Calculated properties

Q: What does HSE06 ΔSCF on r²SCAN+rVV10 geometries give for a Cl atom (in Cl3Hf; bonded to Hf, and to Al of the surface) of the adsorbed product of the step O-H* + HfCl4 → O-HfCl3* + HCl on Al₂O₃ (amorphous, 7.2 surface OH per nm²) (coverage 0.90 per nm²) (remark: its lab check passed, but had no case like this; one small patch, and a learned potential made the glass; the surface is metastable, as it has a lower form; the product may have lower forms)?
A: The core-level Cl 2p3/2 binding energy (from the vacuum level of the adsorbate-free surface, calibrated to one measured line) is 203.62 eV.

Q: What does r²SCAN ΔSCF on r²SCAN+rVV10 geometries give for a Cl atom (bonded to Ga of the surface) of reacted SiH2Cl2 (split into ClH2Si (on O and Zn) and Cl (on Ga)) on clean amorphous InGaZnO₄ surface (coverage 0.86 per nm²) (remark: its lab check passed, but had no case like this; one small patch, and a learned potential made the glass; other products may be lower)?
A: The core-level Cl 2p3/2 binding energy (from the vacuum level of the adsorbate-free surface, calibrated to one measured line) is 204.73 eV.